Simulation summary

- orthorhombic VPaKO₄ [Imma]: r2SCAN+U volume 16 Å³ per atom
- ZrPdZn4 [P6/mmm]: r²SCAN volume 15 Å³ per atom
- monoclinic URbCs₂S₄ [P2/m]: r2SCAN+rVV10 volume 33 Å³ per atom
- rhombohedral Ni₂ScLa [R3̄m]: r²SCAN volume 20 Å³ per atom
- Ba2Au3Sn4Sb [P-4m2]: r²SCAN volume 28 Å³ per atom
- Ca2SI2 [R-3m]: r2SCAN+rVV10 volume 32 Å³ per atom
- monoclinic C₁₄H₁₀Cl₄Fe₂N₈ [P2₁/c]: r2SCAN+rVV10 volume 11 Å³ per atom
- LiCeBiS4 [Imma]: r2SCAN+rVV10 volume 26 Å³ per atom
- orthorhombic Pu₃CeP₄ [Cmmm]: r²SCAN volume 24 Å³ per atom
- G-phase Al₁₆Co₇Hf₆: r²SCAN volume 15 Å³ per atom
- orthorhombic Np₂BaF₁₁ [Ima2]: r2SCAN+U volume 20 Å³ per atom
- monoclinic CuLaCsCl₆ [C2]: r2SCAN+rVV10 volume 33 Å³ per atom
- NaCuZrCl6 [P-31c]: r2SCAN+rVV10 volume 23 Å³ per atom
- monoclinic CuCaBaF₇ [P2₁/c]: r²SCAN volume 14 Å³ per atom
- orthorhombic SnBa₄SbO [Cmcm]: r2SCAN+rVV10 volume 36 Å³ per atom
- tetragonal InPt₁₅Mg₄ [P4/mmm]: r²SCAN volume 15 Å³ per atom
- tetragonal W₂Cs₃OCl₁₀ [I4/mmm]: r2SCAN+U+rVV10 volume 30 Å³ per atom
- CsLiCrO4 [P21/c]: r²SCAN volume 18 Å³ per atom
- orthorhombic SnZrSe₃S [Pmn2₁]: r2SCAN+rVV10 volume 26 Å³ per atom
- NaLiPbSe2 [C2/m]: r2SCAN+rVV10 volume 25 Å³ per atom
- tetragonal AgLiSO₄ [I4̄]: r²SCAN volume 14 Å³ per atom
- orthorhombic CuNa₂CsO₂ [Pnnm]: r²SCAN volume 19 Å³ per atom
- orthorhombic CuHfBaAs₃ [Cmcm]: r²SCAN volume 24 Å³ per atom
- orthorhombic Cu₅Pd [Amm2]: r²SCAN volume 12 Å³ per atom